* C15H15N3O5 in P-1: r2SCAN+rVV10 mean Bader charge on carbon atoms 0.49 e, mean Bader charge on hydrogen atoms 0.19 e, mean Bader charge on oxygen atoms -1.25 e, mean Bader charge on nitrogen atoms -1.33 e
* NaYGeO4 in Pnma: r2SCAN mean Bader charge on sodium atoms 0.88 e, mean Bader charge on yttrium atoms 2.29 e, mean Bader charge on germanium atoms 2.41 e, mean Bader charge on oxygen atoms -1.39 e